DFT results

r2SCAN+rVV10 predicts that BaLa9As8SeS (Pmmm) has a mean atomic volume of 29.6 Å3/atom.
DFT-r2SCAN predicts that AgBi<sub>9</sub>Nb<sub>4</sub>W<sub>4</sub>O<sub>36</sub> (Pm, no. 6) has a mean atomic volume of 13.8 Å3/atom.
r2SCAN+rVV10 predicts that LiCa<sub>2</sub>IBr<sub>2</sub>ClF (P-1, no. 2) has a mean atomic volume of 30.5 Å3/atom.
DFT-r2SCAN gives Ir4GeAs3 (Pm) a mean atomic volume of 15.9 Å3/atom.
DFT-r2SCAN gives Y6Ge17 (P-62m) a mean atomic volume of 22.4 Å3/atom.
r2SCAN+rVV10 predicts that aluminum oxide (Al<sub>9</sub>O) (P3m1, no. 156) has a mean atomic volume of 14.8 Å3/atom.
DFT-HSE06 gives potassium molybdenum oxide (KMo<sub>6</sub>O<sub>12</sub>) (I4/m, no. 87) a mean atomic volume of 11.8 Å3/atom.
DFT-r2SCAN predicts that zirconium lead boride (Zr<sub>3</sub>Pb<sub>2</sub>B<sub>4</sub>) (P-6m2, no. 187) has a mean atomic volume of 15.4 Å3/atom.